Calculated properties

rev-vdW-DF2 gives the band of the Si-O stretch of OH bonded to Si (mixed with the Si-O stretch of O bonded to Hf and Si; the higher in wavenumber of 2 such; one mode per cell) at the reacting site after the step O-H* + O-HfI3* → (O)2HfI2* + HI (earlier: HfI4 binds at O-H and loses I as HI) on a-SiO$_{2}$ terminated by OH at an areal density of 4.1 nm⁻² (slab model with a cell area of 1.5 nm²) (remark: one small patch, and a learned potential made the glass; the product may have lower forms) a mean bond length ⟨r⟩ of the stretching bonds of 1.616 Å.